Crystal	Symmetry	System	Functional	Result
CuAu₃Mg₄	R3̄m	-	HSE06	N(E) within ~0.2 eV of EF 0.246 states/eV per atom
L12 Al₃Ti	-	(1 1 1) slab, t_film = 6.8 Å	HSE06	N(E) within ~0.2 eV of EF 0.407 states/eV per atom
AgCuSb	P4/nmm	(100) surface, 12.5 Å film	r2SCAN	N(E) within ~0.2 eV of EF 0.333 states/eV per atom
V4W5	I4/mmm	(100) surface, 9.2 Å film	HSE06	N(E) within ~0.2 eV of EF 0.601 states/eV per atom; near-EF spin polarization 17.62 %; largest single-site spin moment (m_max) 2.119 μ_B
Ca₂N₂I	C2/c	-	optPBE-vdW	N(E) within ~0.2 eV of EF 0.437 states/eV per atom
Ni₂PtMo	I4/mmm	(1 0 0) slab, t_film = 5.6 Å	r2SCAN	N(E) within ~0.2 eV of EF 1.034 states/eV per atom
NbTa₂TiC₄	I4̄m2	(1 0 0) slab, t_film = 6.6 Å	HSE06	N(E) within ~0.2 eV of EF 0.241 states/eV per atom
Ni₂TiHf	P2₁/m	(0 1 0) slab, t_film = 5.9 Å	MS1	N(E) within ~0.2 eV of EF 1.021 states/eV per atom
PtCoFe₂B₂	Fmm2	-	HSE06	N(E) within ~0.2 eV of EF 0.236 states/eV per atom; near-EF spin polarization -31.73 %; largest single-site spin moment (m_max) 2.845 μ_B
Nb6Mo5Mn	Immm	(001) surface, 6.7 Å film	PBEsol	N(E) within ~0.2 eV of EF 1.305 states/eV per atom
V5Ir	Cmmm	(010) surface, 6.2 Å film	LDA	N(E) within ~0.2 eV of EF 1.500 states/eV per atom
MgNi2Si2	-	(100) film, about 11 Å thick (on the ordered crystal's own axes)	HSE06	N(E) within ~0.2 eV of EF 0.324 states/eV per atom
RuYSi	P4/nmm	(1 0 0) slab, t_film = 18.7 Å	r2SCAN	N(E) within ~0.2 eV of EF 0.698 states/eV per atom
SnAuPd	I4mm	(1 1 0) slab, t_film = 10.0 Å	HSE12s	N(E) within ~0.2 eV of EF 0.237 states/eV per atom
CrMo₂VN₄	P3m1	(112̄0) slab, t_film = 4.2 Å	PBEsol	N(E) within ~0.2 eV of EF 0.719 states/eV per atom
Y3Rh2Sn	P4/mmm	(110) surface, 9.5 Å film	PBEsol	N(E) within ~0.2 eV of EF 0.741 states/eV per atom